reaction MoCp(NO)* → Mo(NO)* + (Cp)* on Mo(321) by rev-vdW-DF2 (remark: DFT didn't follow the whole path) => Mo-C distance in the transition state (breaking bond) 3.52 Å, magnitude of the transition state's imaginary frequency (rigid slab) 42 cm-1, net Bader charge on the adsorbate in the transition state -1.43 e, zero-point correction to the forward barrier 0.10 eV